Calculated properties

r2SCAN-D4//ωB97X-D3(BJ) gives gaseous COS (name: carbonyl sulfide) (remark: this method's mean absolute error is over its lab check's limit) a vertical ionization energy of 11.24 eV. r2SCAN-D4//ωB97X-D3(BJ) predicts that gaseous GaCl2(NEtMe) (name: dichloro(ethylmethylamido)gallium) (remark: this method's mean absolute error is over its lab check's limit) has a vertical ionization energy of 8.45 eV. r2SCAN-D4//ωB97X-D3(BJ) gives gaseous α-terpinene (name: 1-isopropyl-4-methyl-1,3-cyclohexadiene) (remark: this method's mean absolute error is over its lab check's limit) a vertical ionization energy of 7.31 eV. r2SCAN-D4//ωB97X-D3(BJ) predicts that gaseous Ni(PF3) (name: (trifluorophosphine)nickel) (remark: not checked against measurements; the double hybrid and the other functionals disagree) has a vertical ionization energy of 8.09 eV and an adiabatic ionization energy of 7.68 eV. PBE0-D3(BJ)//ωB97X-D3(BJ) gives gaseous SH(NEtMe) (name: (ethylmethylamido)hydridosulfur) (remark: not checked against measurements) a vertical ionization energy of 8.85 eV, an adiabatic ionization energy of 7.53 eV, an adiabatic electron affinity (the anion is in loosely held pieces) of 0.24 eV and an anion vertical detachment energy (the anion is in loosely held pieces) of 2.57 eV. r2SCAN-D4//ωB97X-D3(BJ) gives gaseous TaOBr2 (name: dibromooxotantalum) (remark: not checked against measurements) a vertical ionization energy of 8.93 eV, an adiabatic ionization energy of 8.44 eV, a vertical electron affinity of 1.67 eV, an adiabatic electron affinity of 1.83 eV and an anion vertical detachment energy of 1.92 eV. PBE0-D3(BJ)//ωB97X-D3(BJ) predicts that gaseous PtI2 (name: platinum diiodide) (remark: not checked against measurements; includes a large, rough spin-orbit shift) has a vertical ionization energy of 9.05 eV. B2GP-PLYP-D3(BJ)//ωB97X-D3(BJ) gives gaseous c-C3F6 (name: hexafluorocyclopropane) a vertical ionization energy of 12.18 eV and an adiabatic electron affinity of 0.27 eV. B2GP-PLYP-D3(BJ)//ωB97X-D3(BJ) gives gaseous Cu(acac)(PF3) (name: (acetylacetonato)(trifluorophosphine)copper) (remark: not checked against measurements) a vertical ionization energy of 8.48 eV, an adiabatic ionization energy of 8.05 eV, an adiabatic electron affinity of 0.13 eV and an anion vertical detachment energy of 2.95 eV. ωB97M-V//ωB97X-D3(BJ) gives gaseous CrBr (name: chromium monobromide) (remark: not checked against measurements) a vertical ionization energy of 8.22 eV, an adiabatic ionization energy of 8.16 eV and a vertical electron affinity of 1.04 eV. PBE0-D3(BJ)//ωB97X-D3(BJ) predicts that gaseous InMe2(NiPr2) (name: (diisopropylamido)dimethylindium) (remark: not checked against measurements) has a vertical ionization energy of 7.05 eV, an adiabatic ionization energy of 6.44 eV, an adiabatic electron affinity of 0.32 eV and an anion vertical detachment energy of 1.02 eV. ωB97M-V//ωB97X-D3(BJ) gives gaseous PtO(OH)2 (name: dihydroxooxoplatinum) (remark: not checked against measurements) a vertical ionization energy of 9.64 eV, an adiabatic ionization energy of 9.46 eV, a vertical electron affinity of 1.56 eV, an adiabatic electron affinity of 2.79 eV and an anion vertical detachment energy of 3.56 eV.